Simulation summary

According to rev-vdW-DF2, a neutral Si vacancy in SiGeO4 (P-4m2) (24-atom cell) has a mean outward relaxation of the nearest neighbours around the defect of -0.093 Å and a max. displacement of host atoms of 0.259 Å.